Relaxed structures from a DFT study of these cases:
- tetrakis(dimethylamido)hafnium adsorbed on a full inhibitor layer of 1-hexene (bound by BuCHCH2 → C6H11* + ½ H2; 3.4 per nm²) on bare W(110)
- the reaction Hf(NMe2)4 → C8H23HfN4* + H* (by C-H scission; Hf(NMe2)4 = tetrakis(dimethylamido)hafnium) at a full inhibitor layer of 1-hexene (bound by BuCHCH2 → C6H11* + ½ H2; 3.4 per nm²) on bare W(110)
- the reaction Hf(NMe2)4 → Hf(NMe2)3* + NMe2* (Hf(NMe2)4 = tetrakis(dimethylamido)hafnium) at a full inhibitor layer of 1-hexene (bound by BuCHCH2 → C6H11* + ½ H2; 3.4 per nm²) on bare W(110)
- tetrakis(dimethylamido)hafnium adsorbed on a full inhibitor layer of 1-hexene (bound by BuCHCH2 → C6H11* + ½ H2; 3.4 per nm²), less one molecule per cell, on bare W(110)
- the reaction Hf(NMe2)4 → C8H23HfN4* + H* (by C-H scission; Hf(NMe2)4 = tetrakis(dimethylamido)hafnium) at a full inhibitor layer of 1-hexene (bound by BuCHCH2 → C6H11* + ½ H2; 3.4 per nm²), less one molecule per cell, on bare W(110)
- the reaction Hf(NMe2)4 → Hf(NMe2)3* + NMe2* (Hf(NMe2)4 = tetrakis(dimethylamido)hafnium) at a full inhibitor layer of 1-hexene (bound by BuCHCH2 → C6H11* + ½ H2; 3.4 per nm²), less one molecule per cell, on bare W(110)

They can include metastable forms and reference structures, such as a clean host or a free molecule. Learned potentials proposed many of the starting structures, and made any amorphous part.

A slab (C32H68HfN4W84), relaxed in r2SCAN+rVV10 with the first 42 atoms held:
189
Lattice="12.9382 0 0 -5.9863 11.47 0 0 0 30" pbc="T T F"
W 3.862 0.273 6
W 11.586 0.819 6
W 6.373 1.365 6
W 1.159 1.912 6
W 8.883 2.458 6
W 3.669 3.004 6
W -1.545 3.55 6
W 6.179 4.096 6
W 0.965 4.643 6
W 8.69 5.189 6
W 3.476 5.735 6
W -1.738 6.281 6
W 5.986 6.827 6
W 0.772 7.374 6
W 8.497 7.92 6
W 3.283 8.466 6
W -1.931 9.012 6
W 5.793 9.558 6
W 0.579 10.104 6
W -4.635 10.651 6
W 3.09 11.197 6
W 0 0 8.235
W 7.724 0.546 8.235
W 2.51 1.092 8.235
W 10.235 1.639 8.235
W 5.021 2.185 8.235
W -0.193 2.731 8.235
W 7.531 3.277 8.235
W 2.317 3.823 8.235
W 10.042 4.37 8.235
W 4.828 4.916 8.235
W -0.386 5.462 8.235
W 7.338 6.008 8.235
W 2.124 6.554 8.235
W -3.09 7.101 8.235
W 4.635 7.647 8.235
W -0.579 8.193 8.235
W 7.145 8.739 8.235
W 1.931 9.285 8.235
W -3.283 9.832 8.235
W 4.441 10.378 8.235
W -0.772 10.924 8.235
W 3.879 0.282 10.482
W 11.589 0.802 10.477
W 6.387 1.392 10.491
W 1.161 1.914 10.469
W 8.876 2.457 10.481
W 3.666 2.997 10.47
W -1.548 3.552 10.475
W 6.177 4.082 10.491
W 0.973 4.663 10.457
W 8.677 5.167 10.499
W 3.468 5.725 10.451
W -1.739 6.283 10.453
W 5.987 6.836 10.482
W 0.755 7.364 10.477
W 8.495 7.905 10.466
W 3.285 8.456 10.492
W -1.933 9.004 10.461
W 5.799 9.565 10.459
W 0.573 10.109 10.478
W -4.644 10.642 10.483
W 3.092 11.209 10.469
W 7.768 0.556 12.638
W 10.32 1.676 12.635
W -0.154 2.749 12.604
W 2.325 3.792 12.625
W 10.051 4.363 12.618
W 4.792 4.937 12.604
W -3.123 7.087 12.621
W 4.613 7.622 12.627
W 1.919 9.293 12.604
W -3.273 9.811 12.592
W 0.011 0.024 12.689
W 2.503 1.01 12.661
W 5.031 2.209 12.742
W -0.391 5.424 12.71
W 7.261 5.959 12.666
W -0.537 8.182 12.667
W 7.143 8.729 12.733
W 4.432 10.365 12.723
W -0.794 10.881 12.651
W 2.11 6.588 12.776
W 7.558 3.279 12.901
C 3.915 3.64 14.348
C -4.02 8.506 14.309
C 2.712 10.64 14.338
C 10.983 0.247 14.503
C 0.382 6.663 14.528
H 8.074 0.112 14.598
H 2.883 1.148 14.649
C 4.033 1.158 14.553
H 10.509 1.291 14.571
H 2.787 3.65 14.613
C 6.724 7.415 14.63
H -3.492 7.529 14.602
H 0.309 0.314 14.743
H 7.34 6.463 14.708
H -0.205 7.618 14.733
H -3.407 9.354 14.709
H 4.348 4.563 14.794
H 2.128 9.79 14.773
H -1.183 10.537 14.759
C 4.595 2.449 14.873
C -0.359 5.418 14.908
C 1.826 6.799 14.922
C 7.559 8.57 14.862
C 4.084 10.638 14.869
N 7.747 3.394 15.028
H 4.697 8.034 15.104
H 9.058 1.789 15.247
C 12.268 0.348 15.316
H 0.342 4.689 15.326
H -2.279 6.256 15.324
H 4.992 6.334 15.327
C 4.606 0.004 15.354
H -0.709 2.488 15.414
H 6.334 4.887 15.431
H 2.068 7.75 15.397
H 2.17 5.967 15.545
C 5.454 7.313 15.464
H 7.335 9.301 15.63
H 5.322 2.538 15.672
H 4.355 9.95 15.668
H 5.58 0.307 15.76
C 8.409 2.455 15.801
H -2.102 4.601 15.849
C -1.57 5.566 15.797
C 7.077 4.282 15.939
H 6.344 10.957 15.991
C -0.618 1.645 16.115
H -3.312 10.875 16.069
H 1.52 1.84 16.319
H 7.65 1.761 16.323
H 7.796 4.951 16.45
H -1.779 8.941 16.465
C -2.31 11.033 16.484
H 9.081 2.957 16.601
H 11.419 1.675 16.745
H 6.543 3.709 16.732
C 0.634 1.803 16.959
C 5.653 7.542 16.966
H -0.68 6.984 17.146
H 2.397 10.221 17.063
H 3.578 0.393 17.193
C -1.28 6.069 17.211
H 5.974 8.573 17.152
C -1.835 9.768 17.179
H 6.477 6.904 17.312
H -3.178 7.083 17.446
H 3.563 7.887 17.432
H 0.608 2.731 17.536
H 1.029 11.245 17.494
H 4.061 6.212 17.601
H -0.836 9.893 17.606
H 0.758 0.968 17.657
H -0.658 5.34 17.745
C 4.386 7.245 17.757
C 1.93 10.761 17.896
C -2.567 6.349 17.979
H -2.509 9.469 17.984
H 9.766 5.441 18.078
H 4.597 10.638 18.111
Hf 8.141 2.139 18.377
N 8.83 0.274 18.462
H 11.058 2.694 18.492
H 4.84 3.694 18.593
H 1.604 10.032 18.649
H 4.532 7.399 18.829
H 6.443 4.355 18.939
C 4.071 11.139 18.934
H 4.43 1.266 19.047
H -2.378 6.739 18.984
N 6.293 2.253 19.148
C 5.72 3.587 19.242
H 10.721 0.424 19.358
C 10.773 3.197 19.421
H -1.758 4.213 19.377
H 5.801 0.243 19.508
C 5.37 1.239 19.613
N 9.328 3.216 19.59
H 3.868 10.386 19.707
H 11.263 2.673 20.253
H 5.416 3.817 20.272
H 9.251 5.049 20.635
H 5.123 1.391 20.672
C 8.951 3.999 20.751
H 7.873 3.963 20.912
H 9.438 3.614 21.656

A slab (C32H68HfN4W84), relaxed in r2SCAN+rVV10 with the first 42 atoms held:
189
Lattice="12.9382 0 0 -5.9863 11.47 0 0 0 30" pbc="T T F"
W 3.862 0.273 6
W 11.586 0.819 6
W 6.373 1.365 6
W 1.159 1.912 6
W 8.883 2.458 6
W 3.669 3.004 6
W -1.545 3.55 6
W 6.179 4.096 6
W 0.965 4.643 6
W 8.69 5.189 6
W 3.476 5.735 6
W -1.738 6.281 6
W 5.986 6.827 6
W 0.772 7.374 6
W 8.497 7.92 6
W 3.283 8.466 6
W -1.931 9.012 6
W 5.793 9.558 6
W 0.579 10.104 6
W -4.635 10.651 6
W 3.09 11.197 6
W 0 0 8.235
W 7.724 0.546 8.235
W 2.51 1.092 8.235
W 10.235 1.639 8.235
W 5.021 2.185 8.235
W -0.193 2.731 8.235
W 7.531 3.277 8.235
W 2.317 3.823 8.235
W 10.042 4.37 8.235
W 4.828 4.916 8.235
W -0.386 5.462 8.235
W 7.338 6.008 8.235
W 2.124 6.554 8.235
W -3.09 7.101 8.235
W 4.635 7.647 8.235
W -0.579 8.193 8.235
W 7.145 8.739 8.235
W 1.931 9.285 8.235
W -3.283 9.832 8.235
W 4.441 10.378 8.235
W -0.772 10.924 8.235
W 3.879 0.282 10.481
W 11.588 0.802 10.477
W 6.387 1.392 10.491
W 1.161 1.914 10.468
W 8.876 2.457 10.481
W 3.666 2.998 10.47
W -1.548 3.552 10.475
W 6.177 4.082 10.491
W 0.973 4.663 10.457
W 8.677 5.166 10.499
W 3.468 5.726 10.451
W -1.739 6.283 10.453
W 5.987 6.837 10.483
W 0.755 7.364 10.478
W 8.495 7.905 10.465
W 3.286 8.456 10.493
W -1.932 9.004 10.461
W 5.799 9.565 10.459
W 0.573 10.109 10.478
W -4.644 10.642 10.482
W 3.092 11.21 10.47
W 7.767 0.556 12.638
W 10.319 1.677 12.636
W -0.154 2.748 12.603
W 2.324 3.794 12.625
W 10.05 4.363 12.618
W 4.792 4.936 12.604
W -3.123 7.087 12.62
W 4.615 7.622 12.63
W 1.92 9.294 12.604
W -3.272 9.811 12.592
W 0.012 0.024 12.687
W 2.503 1.01 12.66
W 5.031 2.208 12.742
W -0.391 5.423 12.712
W 7.261 5.958 12.666
W -0.537 8.182 12.666
W 7.144 8.73 12.731
W 4.433 10.366 12.724
W -0.793 10.88 12.65
W 2.11 6.59 12.776
W 7.557 3.28 12.902
C 3.914 3.641 14.347
C -4.022 8.506 14.308
C 2.713 10.639 14.339
C 10.983 0.248 14.504
C 0.38 6.668 14.526
H 8.076 0.111 14.599
H 2.881 1.149 14.649
C 4.031 1.159 14.553
H 10.507 1.291 14.572
H 2.786 3.652 14.613
C 6.72 7.417 14.626
H -3.495 7.528 14.6
H 0.308 0.321 14.741
H 7.335 6.464 14.705
H -0.208 7.623 14.73
H -3.408 9.353 14.708
H 4.348 4.564 14.792
H 2.13 9.79 14.774
H -1.189 10.539 14.762
C 4.592 2.45 14.873
C -0.359 5.422 14.909
C 1.823 6.806 14.922
C 7.557 8.571 14.86
C 4.085 10.639 14.87
N 7.741 3.392 15.029
H 4.678 8.016 15.086
C 12.268 0.352 15.316
H 9.053 1.787 15.251
H 0.343 4.696 15.329
H -2.282 6.255 15.323
H 5.003 6.325 15.343
C 4.604 0.006 15.356
H -0.713 2.492 15.415
H 6.33 4.886 15.43
H 2.063 7.759 15.395
H 2.169 5.977 15.548
C 5.448 7.314 15.46
H 7.335 9.301 15.628
H 5.32 2.54 15.672
H 4.357 9.951 15.668
H 5.577 0.307 15.761
C 8.402 2.453 15.803
C -1.571 5.571 15.798
C 7.073 4.282 15.939
H -2.098 4.603 15.856
H 6.347 10.96 15.99
C -0.619 1.649 16.116
H -3.315 10.875 16.074
H 1.519 1.847 16.311
H 7.643 1.761 16.324
H 7.792 4.952 16.449
H -1.779 8.95 16.489
C -2.313 11.04 16.488
H 9.071 2.957 16.604
H 11.42 1.677 16.748
H 6.539 3.71 16.732
C 0.637 1.808 16.955
C 5.643 7.577 16.957
H -0.685 6.997 17.143
H 5.943 8.618 17.122
H 2.419 10.211 17.062
H 3.571 0.408 17.189
C -1.283 6.081 17.211
C -1.835 9.784 17.195
H 6.48 6.964 17.314
H -3.185 7.09 17.435
H 3.544 7.884 17.412
H 0.612 2.735 17.534
H 1.05 11.231 17.496
H 4.082 6.227 17.628
H -0.835 9.915 17.618
H 0.764 0.972 17.651
H -0.661 5.356 17.75
C 4.383 7.272 17.755
C 1.956 10.753 17.894
C -2.573 6.361 17.975
H -2.507 9.492 18.005
H 9.764 5.452 18.079
H 4.632 10.656 18.097
Hf 8.145 2.132 18.38
N 8.853 0.274 18.451
H 11.054 2.691 18.504
H 4.803 3.613 18.605
H 1.637 10.026 18.653
H 4.524 7.458 18.823
H 6.391 4.317 18.934
C 4.099 11.148 18.922
H -2.387 6.759 18.977
H 4.467 1.162 19.071
N 6.297 2.213 19.156
C 5.691 3.533 19.247
H 10.74 0.436 19.352
C 10.765 3.204 19.427
H -1.766 4.22 19.373
H 5.87 0.196 19.56
C 5.405 1.179 19.64
N 9.32 3.223 19.593
H 3.9 10.388 19.689
H 11.253 2.689 20.266
H 5.389 3.76 20.279
H 9.241 5.067 20.616
H 5.149 1.347 20.695
C 8.938 4.019 20.743
H 7.859 3.987 20.898
H 9.42 3.643 21.655
